Within DFT-PBE, orthorhombic Ir$_{4}$YSrC$_{4}$ (F222, No. 22) (pressurized to 2 GPa) is found to have a DOS within ~0.2 eV of E$_{F}$ of 0.427 states/eV per atom.